Q: What does LAK with a full core hole on r2SCAN geometries give for an O atom (neighbours Ga at 1.82 Å (which has 4 O), In at 2.06 Å (4 O), In at 2.08 Å (6 O)) in amorphous indium gallium zinc oxide with an atomic ratio of In:Ga:Zn = 4:1:1 (defect-free, quenched sample 2, 1 eV broadening, energy scale calibrated to ZnO's measured peak) (remark: not checked against measurements; a learned potential made the glass)?
A: The peak cross-section of the O K-edge absorption (1st of 3 peaks) is 0.93 Mb, the peak cross-section of the O K-edge absorption (2nd of 3 peaks) is 1.00 Mb and the peak cross-section of the O K-edge absorption (3rd of 3 peaks) is 0.43 Mb.

Q: What does DD-RSH-CAM give for the Na interstitial (Na_i) in m-hafnium dioxide (remark: a lower state may be missing; the carriers may be the host's own; this method missed its lab check)?
A: The transition level above valence band (+1/0) is 6.20 eV and the transition level below conduction band (+1/0) is 0.58 eV.

Q: What does PBEsol give for polar orthorhombic (Pca21) Hf0.5Zr0.5O2 with Ti on 6.25% of the cation sites (clamped to the polar phase's (111) plane at -3% biaxial strain, in its own lowest orientation, one quasi-random Hf15Zr15Ti2O64 cell) (remark: not checked against measurements)?
A: The shortest edge of the pseudocubic cell is 4.972 Å, the middle edge of the pseudocubic cell is 4.986 Å and the longest edge of the pseudocubic cell is 5.162 Å.

Q: What does ωB97M-V/SMD//B3LYP-D4 give for the intermediate minimum along the reaction coordinate for Si–Ge scission by HCl in the water-solvated SiGe model cluster Si(GeH3)(OH)2-GeH3 (3 further explicit waters, etchant at 1 mol/L, its parts already together, direct path with no adduct; at this point: with the bond broken and a new group on the center)?
A: The intrinsic atomic orbital charge on the central Si is 1.36 e, the intrinsic atomic orbital charge on the leaving Ge is -0.29 e and the Si-Cl Wiberg bond order (new bond) is 0.82.

Q: What does r2SCAN+rVV10 give for the band of the Ge-Si stretch of SiH2 bonded to Ge and Si (mixed with the motion of the slab's own bonds; one mode per cell) at the reacting site after the step Si2H6(g) → Si2H5* + H* (at the two atoms of one dimer (bare Si and bare Ge)) on pristine Si(001)(2×1) (2.4 nm² cell) (remark: not checked against measurements; this method's intensities are noisy on Si and Ge, and weak ones by twofold or more; the product may have lower forms)?
A: The infrared intensity (per cell, field normal to the surface) is 0.0 km/mol.

Q: What does r2SCAN with HSE06 band edges + a polaron self-interaction correction give for a La atom occupying a Sc lattice site (La_Sc) in ordered Sc0.125Al0.875N in Cm (an ordered alloy)?
A: The zero phonon line (electron capture at charge +1) is 4.10 eV, the relaxation energy (electron capture at charge +1) is 0.65 eV, the mean phonon energy (electron capture at charge +1) is 68 meV, the lower bound on the Huang Rhys factor (electron capture at charge +1) is 9.6, the classical barrier to nonradiative capture (electron capture at charge +1) is 4.52 eV and the emission width at 300 K (electron capture at charge +1) is 0.53 eV.

Q: What does a mean-field microkinetic model on optB88-vdW//rev-vdW-DF2 (worse than guessing on published processes) give for the Rh(cod)Cp/purge/N2O/purge cycle for thermal ALD of Rh on Rh(111) (doses: 10 Pa for 2 s then 100 Pa for 10 s, with 5 s purges, cod: 1,5-cyclooctadiene) (remark: this model missed its lab check; the model has no sink for the precursor's carbon, so any that stays limits growth; no growth of Rh, with solid C favoured; that may be false, as this functional puts deposition too far uphill)?
A: The net Rh growth per cycle (100 °C) is 0.00 atoms/nm².

Q: What does LAK on r2SCAN geometries give for SiGe (space group F-43m) doped with 7.3×10²⁰ cm⁻³ Pb occupying 3.12% of the Ge sublattice (ordered alloy, periodic array of neutral dopants, at the undoped r2SCAN lattice, no spin-orbit coupling) (remark: the same calculation in HSE06 missed its lab check)?
A: The calculated change in the band gap on doping (between the host-like band edges) is -0.054 eV.